DFT results

## baddeleyite-type hafnia, point defect Ni_i, charge +1, spin 1/2, about Ci symmetry, nucleus: Hf with 7 O at 2.08 to 2.24 Å and 1 Ni at 2.48 Å, 2.48 Å from the atom with the most spin, mean of 2 alike
r²SCAN on HSE06 geometries results
remark: hardly checked against measurements for such a metal; the isotropic part lacks core polarization
A_iso(¹⁷⁷Hf): -8.69 MHz
¹⁷⁷Hf dipolar HFC A_dip (A∥ = A_iso + 2A_dip): -0.65 MHz

## monoclinic HZO (Pc), point defect F_O, polar orthorhombic phase, Hf and Zr in alternate (001) planes, charge 0, spin 1/2, on the O site with 1 Hf and 2 Zr at a mean 2.11 Å, about C1 symmetry, nucleus: Hf with 7 O at 2.05 to 2.25 Å, 3.25 Å from the atom with the most spin
hybrid DFT (HSE06) results
remark: hardly checked against measurements for such a metal; the isotropic part lacks core polarization
A_iso(¹⁷⁷Hf): -8.03 MHz
¹⁷⁷Hf dipolar HFC A_dip (A∥ = A_iso + 2A_dip): 2.52 MHz